Simulation summary

InGaZnO4 (space group R3m) doped with 3.1×10²¹ cm⁻³ Ce on 25% of the Ga sites, periodically doped crystal, Ga and Zn segregated by layer, neutral dopants, cell held at the pristine r2SCAN size and shape, no spin-orbit interaction by TASK on r2SCAN geometries (remark: not checked against measurements; dopant states pin the Fermi level, so the carrier count is an estimate) => cerium character of the conduction band edge 20 %, CBM spin splitting (minority − majority) 0.397 eV
InGaZnO4 (R3m) with Ce on 11.1% of the Ga sites (1.4×10²¹ cm⁻³), crystal with Ga and Zn in separate layers, periodic array of neutral dopants, at the undoped r2SCAN lattice, no spin-orbit coupling by TASK on r2SCAN geometries (remark: not checked against measurements; dopant states pin the Fermi level, so the carrier count is an estimate) => cerium character of the conduction band edge 10 %, CBM spin splitting (minority − majority) 0.147 eV